gaseous InMe(OH2), name: aqua(methyl)indium | ωB97M-V//ωB97X-D3(BJ) | In 5p share of the extra electron's orbital in the fragmented anion: 97 % | root-mean-square radius of the extra electron's orbital in the fragmented anion: 2.8 Å
surface-hydroxylated (0001) α-Al2O3 (areal density of bridging OH = 15.3 nm⁻²), C atom (bonded to 3 H and Al; one of 2 alike) of intact adsorbed AlMe2F, coverage 0.73 per nm² | PBEsol ΔSCF on r2SCAN+rVV10 geometries (remark: its lab check passed, but had no case like this) | core-level C 1s binding energy (from the vacuum level of the adsorbate-free surface, calibrated to one measured line): 287.75 eV